compound & case & functional & remark & result \\
\hline
surface reaction HCHO_ads → HCO_ads + H_ads on Ru(0001) with 2.9 × 10¹⁴ cm⁻² of preadsorbed CH$_{2}$CHCH$_{2}$ & 1.02 nm² surface supercell & harmonic transition-state theory on optB88-vdW//rev-vdW-DF2 & the same calculation in rev-vdW-DF2 missed its lab check on clean surfaces' barriers & log10 of the rate constant of the forward reaction in s⁻¹ at 200 °C 12.0; log10 of the rate constant of the forward reaction in s⁻¹ at 300 °C 12.2; log10 of the rate constant of the forward reaction in s⁻¹ at 400 °C 12.4 \\
reaction Rh(C2H4)2(acac)* → Rh(C2H4)(acac)* + C2H4* on Rh(111) precovered with 7.6 CO per nm² & 1.57 nm² cell, acac: acetylacetonate & harmonic transition-state theory on RPBE//rev-vdW-DF2 & the barrier may be far too high, as the path may not begin at the reactant's lowest pose; a lower path may have been missed; no saddle was found on the path; may be too fast, as any rise to the separated fragments isn't counted; the reactant is unbound in this method, so this means little & log10 of the rate constant of the forward reaction in s⁻¹ at 200 °C 13.0; log10 of the rate constant of the forward reaction in s⁻¹ at 300 °C 13.1; log10 of the rate constant of the forward reaction in s⁻¹ at 400 °C 13.1 \\
the reaction IrCp(CO)2* → Ir(CO)2* + (Cp)* on Ir(111) precovered with 5.6 CO per nm² & 1.61 nm² cell & harmonic transition-state theory on rev-vdW-DF2 & this method missed its lab check on clean surfaces' barriers; an adsorbate's ring lies on the surface, and has nearly left its metal; may be too fast, as any rise to the separated fragments isn't counted & log10 of the rate constant of the forward reaction in s⁻¹ at 200 °C 7.6; log10 of the rate constant of the forward reaction in s⁻¹ at 300 °C 8.6; log10 of the rate constant of the forward reaction in s⁻¹ at 400 °C 9.2 \\
reaction Al(CH3CH(CH2)CH3)2(hfac)* → Al(CH3CH(CH2)CH3)2* + hfac* on Al/Cu-terminated θ-CuAl2(101) & hfac: hexafluoroacetylacetonate & harmonic transition-state theory on r2SCAN+rVV10//rev-vdW-DF2 & the same calculation in rev-vdW-DF2 missed its lab check on barriers; the surface itself rearranges; DFT didn't follow the whole path & log10 of the rate constant of the forward reaction in s⁻¹ at 200 °C 2.4; log10 of the rate constant of the forward reaction in s⁻¹ at 300 °C 4.6; log10 of the rate constant of the forward reaction in s⁻¹ at 400 °C 6.1; log10 of the backward rate constant in site⁻¹ s⁻¹ at 300 °C and unit coverages 6.6; log10 of the reactive sticking probability at 300 °C 0.0 \\